Pt16Au2Ag9 (space group Imm2), short dopant–dopant distance; EAM (force field); interaction energy of the pair (negative for attraction) -0.084 eV
Al2In13Ga9Se24 (space group P31m), middle dopant pair; SG4 (remark: doubtful: it includes the strain energy of another functional's geometry); interaction energy of the pair (negative for attraction) 0.144 eV
Se18S8I (space group C2), middle dopant pair; rVV10; interaction energy of the pair (negative for attraction) -0.277 eV
Ti8PbO9 (space group R3m), middle dopant pair; r2SCAN+SOC (remark: doubtful: it includes the strain energy of another functional's geometry); interaction energy of the pair (negative for attraction) -0.844 eV
Pt2Au19Cu14 (space group P1), short dopant–dopant distance; LDA (remark: doubtful: it includes the strain energy of another functional's geometry); interaction energy of the pair (negative for attraction) 0.278 eV
Ti8MoSi3C3 (space group P1), short dopant–dopant distance; LDA (remark: doubtful: it includes the strain energy of another functional's geometry); interaction energy of the pair (negative for attraction) -0.011 eV
In4Al7GeP12 (space group P1), large pair separation; PBEsol (remark: doubtful: the reference from which the result counts may be unsound); interaction energy of the pair (negative for attraction) -0.154 eV
Sn5PbSiO8 (space group Imm2), far pair; LC-ωPBE (remark: doubtful: it includes the strain energy of another functional's geometry); interaction energy of the pair (negative for attraction) -0.090 eV
Hf4Zn5GaAl6 (space group Cm), large pair separation; PET-OMAD-S (machine-learned potential); interaction energy of the pair (negative for attraction) 0.107 eV
Mg4Sc4Sn4PN11 (space group P1), short dopant–dopant distance; r2SCAN+D3(BJ) (remark: doubtful: the reference from which the result counts may be unsound); interaction energy of the pair (negative for attraction) 0.149 eV
Hf2Nb16C15 (space group P1), large pair separation; HSE12 (remark: doubtful: it includes the strain energy of another functional's geometry); interaction energy of the pair (negative for attraction) 0.143 eV
Mg6Cd9Bi2Se13 (space group P1), short dopant–dopant distance; PBEsol+D3(BJ) (remark: doubtful: it includes the strain energy of another functional's geometry); interaction energy of the pair (negative for attraction) -1.219 eV